First-principles data

At the r2SCAN+rVV10 level, Pt_ML/Ir(111) (pseudomorphic) (remark: the added element's arrangement is assumed) shows a d-band centre of top-layer Pt with respect to EF of -2.83 eV.

At the r2SCAN+rVV10 level, Pt(110)-(1×2), with missing rows (remark: the slab's magnetism may be an artefact) shows a d-band centre of top-layer Pt with respect to EF of -2.39 eV.